amorphous SiO2 with 4.1 OH per nm², reaction O-H* + MoF6 → O-MoF5* + HF at a full inhibitor layer of acetic acid (bound by AcOH + OH* → C2H3O2* + H2O; 3.4 per nm²), 1.45 nm² cell, gas at 10 Pa by transition-state theory on r2SCAN+rVV10 (remark: not checked against measurements; one patch of a glass that a learned potential made; the slab has a lower form; with estimated vibrations) => log10(r_net / s⁻¹) per site at 250 °C, competing reactions neglected -16.3, log10(r_net / s⁻¹) per site at 400 °C, competing reactions neglected -13.0, log10(r_net / s⁻¹) per site at 550 °C, competing reactions neglected -10.9